Calculated properties

DD-r2SCAN gives a substitutional Co impurity at the Zr site (CoZr) in monoclinic ZrO₂ (total magnetization (μB): 4 for q = +1, 5 for q = 0) (remark: the same atoms are lower as another defect; the spin is unsure; such values missed their lab check) a vertical emission energy for recombination of a conduction band electron with the defect in charge state +1 of 4.15 eV.